DFT results

Formula	Case	Functional	Remark	Result
bare (0001)-oriented ruthenium surface	surface Ru atom (bonded to 9 Ru, and to W of the adsorbate; level with the adsorbate-free surface's top heavy atom; one of 2 alike) beside the adsorbed product of the step WCl4* → WCl3* + Cl* (earlier: WCl5 dissociates at its bond to Cl), at a coverage of 0.99/nm²	r²SCAN ΔSCF on r²SCAN+rVV10 geometries	its lab check passed, but had no case like this; the product may have lower forms	EB(Ru 3d5/2) (EF = 0, calibrated to one experimental line) 279.74 eV; Ru 3d5/2 core-level shift with respect to the substrate line -0.26 eV; initial-state part of BE(Ru 3d5/2) − BE(substrate Ru 3d5/2) -0.30 eV; relaxation contribution to the Ru 3d5/2 chemical shift with respect to the substrate peak 0.04 eV
clean RuAl(110)	surface Ru atom (bonded to 6 Al and 4 Ru, and to Cl of the adsorbate; 0.1 Å above the adsorbate-free surface's top heavy atom; one of 2 alike) beside intact adsorbed BCl3, at a coverage of 1.00/nm²	PBEsol ΔSCF on r²SCAN+rVV10 geometries	its lab check passed, but had no case like this; its calibration, in a metal, may not carry over; at best metastable, as a reacted form is lower	EB(Ru 3d5/2) (EF = 0, calibrated to one experimental line) 278.71 eV